Computed values

CrAu12In3 in P4/mmm, No. 123, neutral vacancy on the indium sublattice (V_In) (site 1 of 2), 32-atom cell / r²SCAN / mean radial shift ⟨Δr⟩ of the defect's first neighbours (negative if inward): -0.063 Å / largest displacement of a host atom: 0.099 Å
HfRh6Sb in P4/mmm, No. 123, neutral vacancy on the antimony sublattice (V_Sb), 32-atom cell / r²SCAN / mean radial shift ⟨Δr⟩ of the defect's first neighbours (negative if inward): -0.060 Å / largest displacement of a host atom: 0.090 Å
CaMg14Zr in P4/mmm, neutral Zr-on-Mg antisite (site 1 of 5), 32-atom cell / r²SCAN / mean radial shift ⟨Δr⟩ of the defect's first neighbours (negative if inward): -0.049 Å / largest displacement of a host atom: 0.071 Å
MnPd2Ga in P4/mmm, No. 123, neutral antisite palladium on the gallium sublattice (Pd_Ga), 32-atom cell / PBEsol / mean radial shift ⟨Δr⟩ of the defect's first neighbours (negative if inward): 0.008 Å / largest displacement of a host atom: 0.093 Å